Boltzmann equation in r2SCAN+U run on Li2NiF4 in Imma finished: proportion of κ_lat due to intermode phonon tunnelling at 300 K (Boltzmann transport, r²SCAN+U) = 8.92 %, mean fractional linewidth ⟨Γ/ω⟩ at T = 300 K from the r2SCAN+U phonon Boltzmann equation = 3.38 %
DFT (r2SCAN) run on AuHf in P4/mmm, (101)-oriented surface finished: γ_surf = 1.5 J m⁻²
r2SCAN+rVV10, without spin-orbit coupling, over all directions run on CdBaGeSe4 in Ama2 finished: electron band mass = 0.48 mₑ
DFT (r2SCAN) run on CuAl2-type NiTa2 in I4/mcm finished: density ρ = 15.09 g/cm³, energy above the lowest-energy combination of other phases = -58 meV per atom, atomization energy per atom = 7.06 eV atom⁻¹, total density of states (TDOS) at E_F = 0.84 per eV per atom
r2SCAN+rVV10 run on Sn4Rh6Ca in P-6m2 finished: cell volume per atom = 18 Å³/atom
DFT (r2SCAN) run on La2GeP in Cmcm finished: cell volume per atom = 28 Å³/atom
r2SCAN+rVV10 run on VCa2N3 in C2/c finished: incompressibility = 107 GPa
DFT (r2SCAN) run on RhYSi in Pnma finished: cell volume per atom = 18 Å³/atom